Computed values

r2SCAN + spin-orbit coupling predicts that tetragonal CsTlIn₂Br₈ (space group I4̄) has a valence-band spin splitting of 49 meV and a SOC-induced conduction-band spin splitting of 150 meV.

r2SCAN shifted to the HSE06 gap gives monoclinic KSH (space group P2₁/m) an energy at which direct absorption first reaches 1 per micrometre of 4.47 eV, a theoretical energy difference ΔE (absorption onset minus band gap) of 0.03 eV, an energy at which direct absorption first reaches 10 per micrometre of 5.41 eV, an optical absorption coefficient for vertical transitions at a wavelength of 589 nm of 0.00 per μm and an ideal solar cell efficiency for a 0.5 μm thick absorber with direct absorption only of 0.0 %.

r2SCAN+rVV10 gives monoclinic BaSrPd (space group C2/m) an absorption cross section per unit volume of a small sphere in water from 400 to 700 nm of 34 μm²/μm³ and an absorption cross section per unit volume of a small sphere in water from 700 to 1350 nm of 9.4 μm²/μm³.

r2SCAN meta-GGA gives tetragonal FeCuP (space group P4/nmm) an interband part of Im ε(ω) at a photon energy of 3 eV of 13 and an interband part of Im ε(ω) at a photon energy of 5 eV of 8.0.

r2SCAN+U predicts that monoclinic Sr₂FePtO₆ (space group C2/m) has a V/N of 12.2 Å^3/atom.

r2SCAN meta-GGA gives monoclinic Sc₆C₂AsS₃ (space group C2/m) a Sc 3d projected DOS at the Fermi level (states/eV per Sc atom) of 0.32, a C 2p projected DOS at the Fermi level (states/eV per C atom) of 0.035, an As 4s projected DOS at the Fermi level (states/eV per As atom) of 0.001, an As 4p projected DOS at the Fermi level (states/eV per As atom) of 0.064 and a S 3p projected DOS at the Fermi level (states/eV per S atom) of 0.032.

r2SCAN meta-GGA predicts that orthorhombic Ir₂CoSi (space group Cmcm) has an Ir 5d projected DOS at the Fermi level (states/eV per Ir atom) of 0.54, a Co 3d projected DOS at the Fermi level (states/eV per Co atom) of 0.76 and a Si 3p projected DOS at the Fermi level (states/eV per Si atom) of 0.095.

r2SCAN meta-GGA gives rhombohedral Sc₂MgAu₄In (space group R3̄m) an EFG tensor eigenvalue V_zz for Sc of 0.29 ×10²¹ V/m², an EFG asymmetry parameter η at the Sc site of 0.00, an unsigned quadrupole coupling constant (QCC) of Sc of 1.56 MHz, a highest zero-field quadrupole resonance frequency of the Sc nuclei of 0.335 MHz, an EFG tensor eigenvalue V_zz for Mg of -0.40 ×10²¹ V/m² and an EFG asymmetry parameter η at the Mg site of 0.00.

r2SCAN meta-GGA predicts that cubic NiV₅S₈ (space group F4̄3m) has a volume dependence of the magnetic moment, ∂ln m/∂ln V of 1.12 and a bulk modulus (K) of 93.0 GPa.

r2SCAN shifted to the HSE06 gap predicts that orthorhombic Hg₂GeO₄ (space group Fddd) has a refractive index n (λ → ∞) of 2.07, an ε_∞ of 4.29, a refractive index n (λ = 589 nm) of 2.16, a static electronic birefringence of 0.183, a birefringence Δn at 589 nm of 0.178 and an energy at which direct absorption first reaches 1 per micrometre of 2.85 eV.

r2SCAN meta-GGA gives tetragonal ZrVP (space group P4/nmm) an unsigned quadrupole coupling constant (QCC) of V of 2.37 MHz, a highest zero-field quadrupole resonance frequency of the V nuclei of 0.509 MHz, an EFG tensor eigenvalue V_zz for P of 0.73 ×10²¹ V/m² and an EFG asymmetry parameter η at the P site of 0.00.

HSE06 hybrid DFT gives trigonal Na₃Li₂AlF₉ (space group P3̄m1) a theoretical bandgap of 0.00 eV.

r2SCAN meta-GGA gives triclinic Tm₄(Te₄O₁₀)(SO₄)₄ (space group P1̄) an out-of-plane hole effective mass (⊥ ab) of 4.5 mₑ, a hole band mass in a direction inclined at 6° to [100] of 7.2 mₑ and a hole mass 6° off the (010) normal of 16 mₑ.

r2SCAN meta-GGA predicts that cubic Cu₈TeS₅ (space group F4̄3m) has an average Bader charge of Cu of 0.56 e, an average Bader charge of Te of -0.33 e and an average Bader charge of S of -0.82 e.

HSE06 hybrid DFT predicts that triclinic KCdGeP₂ (space group P1̄) has a theoretical E_g^dir of 1.78 eV and a theoretical band gap including spin-orbit coupling of 1.61 eV.

r2SCAN+rVV10 predicts that rhombohedral CaIn₂SnCl₆ (space group R3) has a V/N of 29.4 Å^3/atom.

r2SCAN meta-GGA predicts that orthorhombic Mg₅Zn (space group Amm2) has a theoretical bandgap of 0.00 eV.

r2SCAN meta-GGA predicts that CdZnS2 (space group P3m1) has a theoretical E_g^dir of 1.88 eV.

r2SCAN meta-GGA gives orthorhombic Ti₃InN (space group Cmmm) a bulk modulus (K) of 136 GPa.

r2SCAN meta-GGA predicts that Cu2CoSnS4 (space group I-42m) has a stiffness coefficient c11 of 105 GPa, a stiffness coefficient c12 of 67.8 GPa, a stiffness coefficient c13 of 63.2 GPa, a stiffness coefficient c33 of 103 GPa, a stiffness coefficient c44 of 44.2 GPa and a stiffness coefficient c66 of 49.2 GPa.

HSE06 hybrid DFT gives monoclinic CaLaMn₂O₆ (space group P2₁/m) a theoretical bandgap of 0.00 eV.

r2SCAN+U gives SrCrP2O7 (space group P21/c) a stiffness coefficient c11 of 111 GPa, a stiffness coefficient c12 of 47.7 GPa, a stiffness coefficient c13 of 47.6 GPa, a stiffness coefficient c22 of 158 GPa, a stiffness coefficient c23 of 30.3 GPa and a stiffness coefficient c33 of 111 GPa.

r2SCAN meta-GGA gives rhombohedral Y₃HfNi₈ (space group R3m) a ΔH_f of -0.36 eV/atom.

r2SCAN meta-GGA gives orthorhombic Sr₃Pd₂Au₂Si₄ (space group Immm) a V/N of 21.5 Å^3/atom.

r2SCAN meta-GGA predicts that NiRhZnIn (space group Pmmm) has a 3d orbital population per Ni atom (occupied states) of 9.0, a mean energy of the filled nickel 3d states measured from the Fermi level of -1.57 eV, a 4d orbital population per Rh atom (occupied states) of 8.6, a mean energy of the filled rhodium 4d states measured from the Fermi level of -2.48 eV, a 3d orbital population per Zn atom (occupied states) of 10 and a mean energy of the filled zinc 3d states measured from the Fermi level of -7.35 eV.

r2SCAN meta-GGA predicts that kyanite (Al₂SiO₅) (space group P1̄) has an average Bader volume per Al atom of 3.2 Å3, an average Bader volume per Si atom of 2.8 Å3 and an average Bader volume per O atom of 12.9 Å3.

r2SCAN meta-GGA predicts that cubic Mg₄Ir₇Sb₆ (space group Im3̄m) has an average Bader volume per Mg atom of 6.0 Å3, an average Bader volume per Ir atom of 22.6 Å3 and an average Bader volume per Sb atom of 21.3 Å3.

r2SCAN+rVV10 predicts that triclinic C₂₃H₃₂O₆ (space group P1) has a stiffness coefficient c24 of -12.3 GPa, a stiffness coefficient c25 of 0.4 GPa, a stiffness coefficient c26 of -1.7 GPa, a stiffness coefficient c34 of -9.0 GPa, a stiffness coefficient c35 of 0.1 GPa and a stiffness coefficient c36 of 0.0 GPa.

r2SCAN meta-GGA predicts that V4Ga5Al (space group P4/m) has a volume dependence of the magnetic moment, ∂ln m/∂ln V of 3.40 and a bulk modulus (K) of 123 GPa.

r2SCAN+rVV10 gives trigonal CsRbNaBi (space group P3̄m1) a 5p orbital population per Cs atom (occupied states) of 6.0, a DOS-weighted average of E − E_VBM over occupied Cs 5p states of -9.76 eV, a 4p orbital population per Rb atom (occupied states) of 6.0, a DOS-weighted average of E − E_VBM over occupied Rb 4p states of -12.15 eV, a 6s orbital population per Bi atom (occupied states) of 1.8 and a DOS-weighted average of E − E_VBM over occupied Bi 6s states of -8.99 eV.

r2SCAN meta-GGA predicts that cubic PdCr₂Se₄ (space group Fd3̄m) has a R at λ = 450 nm of 34 %, a R at λ = 550 nm of 35 %, a R at λ = 633 nm of 31 % and a R at λ = 650 nm of 30 %.

r2SCAN+rVV10 gives rhombohedral Rb₄HoTm₃Se₈ (space group R3̄m) a density-of-states mass of conduction electrons of 1.2 mₑ, an effective density of states at the conduction band edge at room temperature of 3.5e+19 cm^-3, a gap to the next-higher conduction band of 0.00 eV, a m_h* of 0.69 mₑ, a m*_DOS,h of 1.4 mₑ and a N_V (300 K) of 4.2e+19 cm^-3.